PBEsol ΔSCF on r2SCAN+rVV10 geometries gives a surface Rh atom (bonded to 9 Rh, and to Cl of the adsorbate; 0.1 Å above the adsorbate-free surface's top heavy atom; one of 4 alike) beside intact adsorbed TaCl5 on Rh(111) (clean surface) (coverage 1.01 per nm²) (remark: its lab check passed, but had no case like this) a binding energy of the Rh 3d5/2 photoemission line (zero at the Fermi level, calibrated using one measured line) of 306.83 eV and a ΔBE(Rh 3d5/2) vs. the substrate peak of -0.38 eV.